Compound  Symmetry  Theory  Result
Ca3HoSb3  Cc  r²SCAN+rVV10  electron density-of-states effective mass 3.3 m0; effective density of states in the conduction band at 300 K 1.5e+20 per cm³; gap to the next-higher conduction band 0.00 eV; hole mass 0.29 m0; m<sub>dh</sub>* 0.40 m0; 300 K effective density of valence-band states N<sub>V</sub> 6.4e+18 per cm³
Cs2PaAt6  Fm-3m  r²SCAN+rVV10 shifted to the HSE06 gap  long-wavelength refractive index 1.96; electronic contribution to the dielectric constant 3.85; RI at 589 nm 2.02; Abbe number 24; absorption threshold for vertical transitions at α = 1 μm⁻¹ 4.16 eV; calculated optical absorption onset relative to E<sub>g</sub> 1.01 eV
Rh<sub>3</sub>Ti  P6<sub>3</sub>/mmc  r2SCAN  avg. Im ε<sub>inter</sub> for λ from 800 to 2500 nm 39
Ca<sub>3</sub>MgO  Pm-3m  r2SCAN  mean Bader charge on calcium atoms 1.26 e; mean Bader charge on magnesium atoms -2.17 e; mean Bader charge on oxygen atoms -1.60 e
covellite CuS  -  r2SCAN  reflectance at 450 nm 29 %; reflectance at 550 nm 19 %; reflectance at 633 nm 12 %; reflectance at 650 nm 11 %
CoPd<sub>2</sub>Ti<sub>3</sub>  P4/mmm  r2SCAN  unsigned quadrupole coupling constant (QCC) of Pd 46.2 MHz; position of the highest-frequency peak in the palladium NQR spectrum 13.9 MHz
AcFeHfO5  C2/c  r²SCAN+U  EFG tensor eigenvalue V<sub>zz</sub> for Fe 3.45 ×10²¹ V/m²; iron electric field gradient (EFG) asymmetry parameter 0.40; EFG tensor eigenvalue V<sub>zz</sub> for Ac 61.0 ×10²¹ V/m²; actinium electric field gradient (EFG) asymmetry parameter 0.16; EFG tensor eigenvalue V<sub>zz</sub> for Hf -27.7 ×10²¹ V/m²; hafnium electric field gradient (EFG) asymmetry parameter 0.36
FePS<sub>3</sub>  C2/m  HSE06  calculated E<sub>g</sub> 2.7 eV
FeMn<sub>4</sub>Nb  F-43m  r2SCAN  electron occupation of the 4d subshell per niobium atom 4.5; E<sub>F</sub>-referenced center of mass of the occupied Nb 4d partial DOS -2.23 eV; electron occupation of the 3d subshell per manganese atom 5.8; E<sub>F</sub>-referenced center of mass of the occupied Mn 3d partial DOS -2.33 eV; electron occupation of the 3d subshell per iron atom 6.5; E<sub>F</sub>-referenced center of mass of the occupied Fe 3d partial DOS -3.25 eV
Ge<sub>3</sub>Pt<sub>4</sub>Sr<sub>2</sub>Ti  P-4m2  r2SCAN  EFG tensor eigenvalue V<sub>zz</sub> for Sr 2.65 ×10²¹ V/m²; strontium electric field gradient (EFG) asymmetry parameter 0.38; unsigned quadrupole coupling constant (QCC) of Sr 19.5 MHz; position of the highest-frequency peak in the strontium NQR spectrum 3.22 MHz; EFG tensor eigenvalue V<sub>zz</sub> for Ti 0.91 ×10²¹ V/m²; titanium electric field gradient (EFG) asymmetry parameter 0.00
CdCuO<sub>8</sub>Pu<sub>2</sub>  Cmmm  r²SCAN+U  magnitude of the spin contribution to the copper magnetic moment in the presence of SOC 0.62 μB; magnitude of the spin contribution to the plutonium magnetic moment in the presence of SOC 1.77 μB
AgBPd<sub>3</sub>  Pm-3m  r2SCAN  average volume per atom 14 Å³ per atom